compound, symmetry, theory, theoretical band-gap energy [eV]
CaLu2O4, Pnma, HSE, 5.34
BeGeTe4Tl2, I-42m, HSE, 0.88